crystal; symmetry; case; method; remark; a_iso(⁹¹Zr) [MHz]
monoclinic ZrO2; P21/c, no. 14; (Y_Zr–Nb_Zr) defect complex, charge +1, spin 1/2, about C1 symmetry, nucleus: Zr with 7 O at 2.03 to 2.34 Å, 2.17 Å from the atom with the most spin; HSE06; "the isotropic part is numerically unsure by about 3 MHz; the isotropic part lacks core polarization"; 10.7